Computed values

TaSTe in F4̄3m, no. 216, constrained to the HfSTe lattice
functional: GGA-PBEsol
calculated electronic band gap: 0.00 eV

Cu₂ZrTe₃ in P2₁/m, no. 11
functional: HSE06+D3(BJ)
calculated electronic band gap: 0.45 eV

Ba₂Lu₂Se₅ in Ima2, no. 46
functional: HSE
calculated electronic band gap: 2.58 eV

ordered Cd₀.₂Mg₀.₂Zn₀.₆O in P1, no. 1
functional: r²SCAN
calculated electronic band gap: 1.27 eV

YPt₂Sb in P6₃/mmc, no. 194
functional: HSE
calculated electronic band gap: 0.00 eV

YS₂ in P4₂/mnm, no. 136
functional: r²SCAN
calculated electronic band gap: 0.00 eV

CCl₂F₂ in Fdd2, no. 43
functional: DD-r²SCANH
calculated electronic band gap: 10.23 eV

Mn₂Zn₂N in P4/mmm, no. 123
functional: WC
calculated electronic band gap: 0.00 eV